DFT results

At the r2SCAN+rVV10 level, the ligand transfer Cl* + Zn(C2H5)2 → C2H5* + ZnCl(C2H5), which hands C2H5 to a top Ga atom (originally bonded to 3 N and 2 Cl) on GaN(0001) with 75 % Cl coverage relative to top-layer Ga (1.05 nm² cell) (remark: this method missed its lab check on barriers; the polar slab has an unscreened field) shows an ETS − EIS of 0.82 eV, an apparent activation barrier relative to the separated reactants of 0.37 eV, an energy barrier of the back reaction from the adsorbed products of 1.13 eV and an overall energy barrier, desorption included (largest energy rise from any state to any later state) of 0.82 eV.
At the RPBE//r2SCAN+rVV10 level, the etch step CF3(g) → CF3 (on the site's neighbour Si), with none of the surface's bonds parted (the first reaction of CF3• near the Si-Si back bond of (*Si)2(*SiF)SiF) on silicon (100) surface in the 2×1 reconstruction with one fluorine atom at each end of every dimer (1.18 nm² cell) (remark: r2SCAN+rVV10 missed its lab check on barriers; another bond may react more easily; semilocal DFT tends to lower or remove radicals' barriers) shows a barrier height ΔE‡ above the adsorbed pre-reaction complex of 0.75 eV, a transition state energy ETS referenced to the free reactants of 0.97 eV, a reverse activation energy of 0.27 eV and an overall energy barrier (largest rise from any state to a later one) of 0.97 eV.
At the HSE06-D3(BJ)//r2SCAN+rVV10 level, the etch step (*N)2SiF2 + H2O(g) → (*N)SiF2(OH) + *NH (H2O breaking the Si-N back bond; once the site has reacted with 1 HF; the site also has a dative bond to *NH2) on (0001) surface of β-Si₃N₄ terminated by F (6.0 nm⁻²) and NH (6.0 nm⁻²) (1.50 nm² cell) (remark: r2SCAN+rVV10 missed its lab check on barriers; a higher saddle may lie on the way; a lower path may exist) shows a barrier height ΔE‡ above the adsorbed pre-reaction complex of 1.18 eV and a transition state energy ETS referenced to the free reactants of 0.81 eV.
According to HSE06-D3(BJ)//r2SCAN+rVV10 with a ωB97M-V cluster correction, the etch step (*Ge)GeH2Cl + H2O(g) → *GeH + GeH2Cl(OH)(g) (H2O breaking the last Ge-Ge back bond) on Ge(111) with a single hydrogen atom chemisorbed on each first-layer germanium atom (1.25 nm² cell) (remark: r2SCAN+rVV10 missed its lab check on barriers) has a barrier height ΔE‡ above the adsorbed pre-reaction complex of 1.76 eV, a transition state energy ETS referenced to the free reactants of 1.55 eV and an energy barrier for the back reaction from the adsorbed product complex of 1.33 eV.
At the RPBE//r2SCAN+rVV10 level, the etch step (*O)3SiF + HF(g) + H2O(g) → (*O)2SiF2 + *OH + H2O(g) (HF breaking the Si-O back bond, with H2O as the proton's relay) on α-cristobalite SiO₂(101) with 4.9 × 10¹⁴ NH₂ cm⁻² (1.63 nm² cell) (remark: r2SCAN+rVV10 missed its lab check on barriers; a proton is already shared or passed in the adsorbed state; other bonds change too; the surface is metastable, as it has a lower form) shows a reaction barrier relative to the initial structure of the pathway of 1.58 eV.
According to HSE06-D3(BJ)//r2SCAN+rVV10, the reaction O-H* + O-Zr(NMe2)3* → (O)2Zr(NMe2)2* + HNMe2 (later ligand exchange; following O-H* + Zr(NMe2)4 → O-Zr(NMe2)3* + HNMe2; the grafted Zr is bonded to two O of the surface) on hydroxylated monoclinic HfO2(-111), with 2.3 terminal OH and 2.3 bridging OH per nm² (1.31 nm² cell) (remark: r2SCAN+rVV10 missed its lab check on barriers) has an activation barrier of 1.27 eV.
At the RPBE//r2SCAN+rVV10 level, the reaction CH3* + H* → CH4(g) (recombinative desorption) at two bonded surface atoms (Ga-CH3 and P-H) on GaP(110), otherwise clean (1.25 nm² cell) (remark: r2SCAN+rVV10 missed its lab check on barriers; a higher saddle may lie on the way) shows an activation energy of 1.75 eV and a back-reaction barrier from the surface-bound products of 1.98 eV.
According to rev-vdW-DF2//r2SCAN+rVV10, the reaction O-H* + AlCl3 → O-AlCl2* + HCl (first ligand exchange) on wurtzite-phase ZnO(10-10) carrying 3.0 terminal OH/nm², 3.0 bridging OH/nm² and 3.0 H₂O/nm² (1.34 nm² cell) (remark: r2SCAN+rVV10 missed its lab check on barriers; other bonds change too) has an activation energy from an intermediate of 0.70 eV, a relative energy of the transition state (zero = separated reactants) of -1.74 eV, a backward barrier from an intermediate of 0.76 eV and an overall activation energy, largest rise from any state to a later one, with desorption included of 0.94 eV.
According to HSE06-D3(BJ)//r2SCAN+rVV10, the etch step (*F)2GaF2 → the surface without it + GaF3(g) (GaF3 leaving; once the site has reacted with 3 F2) on bare (110) facet of GaSb (1.58 nm² cell) (remark: not checked against measurements; its electronic state is in doubt; other bonds change too; the products lie above the transition state; the saddle covers only part of the step) has an activation barrier of 0.51 eV.
According to r2SCAN+rVV10, the reaction SiH2Cl2(g) → SiHCl2* + H* (dissociative adsorption; SiHCl2 goes to the Sb atom and H to the Si atom) at the two atoms of one dimer (bare Si and bare Sb) on clean silicon (001) surface with a 2×1 reconstruction (2.36 nm² cell) (remark: this method missed its lab check on barriers; a bare dimer is flat rather than buckled in some state; a lower path may exist; the saddle covers only part of the step) has a ΔE‡ (from the adsorbed state) of 0.35 eV and a relative energy of the transition state (zero = separated reactants) of -0.14 eV.
At the RPBE//r2SCAN+rVV10 level, the reaction PH3(g) → PH2* + H* (dissociative adsorption) at two neighbouring top atoms (bare Si and bare Si) on otherwise H-saturated 4H-SiC(0001) (0.98 nm² cell) (remark: r2SCAN+rVV10 missed its lab check on barriers; a spin crossing wasn't calculated) shows a ΔE‡ (from the adsorbed state) of 0.10 eV and a reverse activation energy of 2.16 eV.
At the r2SCAN+rVV10 level, the reaction B-O + HBr → B-Br + H-O of one molecule with one B-O bond in borophosphosilicate glass with three B and two P to 14 Si (modelled as Si28B6P4O75) (at the bond with the lowest transition state found) (remark: barely checked against measurements; the glass is a bond-switching model; probably about 0.2 eV too low, to judge by coupled cluster on molecules; the attacked bond doesn't fully break) shows a barrier to reaction from the molecule's energetically most favourable state beside the bond of 1.06 eV.